Formula  System  Functional  Remark  Result
a Ga vacancy near the interface of SiO2 on the polar faces of Al0.25Ga0.75N  1.2 Å into the Al0.25Ga0.75N from interface 2, the N face, (000-1), of Al0.25Ga0.75N against SiO2, at a site bonded to 4 N  r²SCAN  one site in one model; includes a wider rearrangement of the stack; not converged with the cell's size; the same calculation in HSE06 missed its lab check  effective correlation energy U (charge +1) 0.03 eV
interstitial H near the interface of SiO2 on the polar faces of 4H-SiC (model 3)  2.4 Å into the amorphous SiO2 from interface 2, the C face, (000-1), of 4H-SiC against SiO2, bonded to 1 O at charge +1, bonded to 1 O at charge -1  r²SCAN  one site in one model; includes a wider rearrangement of the stack; its rebonding leaves an atom further out short of a bond; involves a charge that breaks a bond of the interface's own; the H stays a proton, with its electrons on the stack's own atoms; its depth differs with its charge; the same calculation in HSE06 missed its lab check  effective correlation energy U (charge 0) 1.22 eV